Q: What does hybrid DFT (HSE06) give for ordered FrMg0.5Zn1.5F6 (R-3m)?
A: The maximum absolute local magnetic moment on Zn (atomic-sphere integration) is 0.21 Bohr magnetons and the maximum absolute local magnetic moment on F (atomic-sphere integration) is 0.14 Bohr magnetons.

Task: estimate the hybrid DFT (HSE06) result for U2Ca2O7 (P-1).
Answer: maximum absolute local magnetic moment on U (atomic-sphere integration) 0.85 Bohr magnetons

Q: What does hybrid DFT (HSE06) give for TcRhAcO6 (P312)?
A: The maximum absolute local magnetic moment on Tc (atomic-sphere integration) is 0.67 Bohr magnetons.

Task: estimate the hybrid DFT (HSE06) result for Mo2FeKO8 (C2/c).
Answer: maximum absolute local magnetic moment on Fe (atomic-sphere integration) 4.08 Bohr magnetons